Simulation summary

Crystal, Symmetry, Method, Remark, Magnetic moment [μB per atom]
IrFe, "R-3m, No. 166", DFT (PBE), -, 0.00
cubic perovskite potassium iron trifluoride, -, DFT-LDA, not the ground state, 0.00